trigonal ZrSiC₂ in P3m1 (P3m1 atomic arrangement with 12% mixed pairs) was studied in DFT-HSE06, where its calculated band gap Eg equals 1.21 eV.
orthorhombic Cu₇Ag₂NiPt₂ in Pmmm was studied in DFT-r2SCAN, where its calculated band gap Eg equals 0.00 eV.
orthorhombic VNb₂Ti₃N₆ in Amm2 was studied in DFT-PBE, where its atomic volume equals 9.8 Å³/atom.
Within DFT-PBEsol, rhombohedral LiAgCl₂ in R-3m (-0.5% [0001] uniaxial strain) is found to have a softest optical mode frequency at q = 0 (negative if unstable) of 86.22 cm⁻¹.
Within PET-MAD-S 1.6 (machine-learned potential), rhombohedral Nb₆TaN₇ in R-3m is found to have an arithmetic mean of the Voigt and Reuss shear moduli of 79.09 GPa, an E_Hill of 214.6 GPa, a second-order elastic constant C11 of 347.9 GPa, a second-order elastic constant C12 of 169.3 GPa, a second-order elastic constant C13 of 222.2 GPa and a second-order elastic constant C33 of 320.1 GPa.
stannite CZTSe (biaxially strained by +0.8% in the (001) plane) was studied in DFT-HSE06, where its calculated smallest direct gap equals 0.560 eV. In the lab, unstrained Cu2ZnSnSe4 (kesterite, I-4) shows a band gap of 1.05 eV (direct, at zone centre, diffuse reflectance and transmission).
Within PET-OMat-S (machine-learned potential), Co4NiSi10 in C2/m is found to have a B0 of 164 GPa.
Within r2SCAN+rVV10, trigonal titanium diselenide in P-3m1 (same cell size and shape as SnSe₂) is found to have a ⟨vF⟩ of 1.997 10⁵ m/s.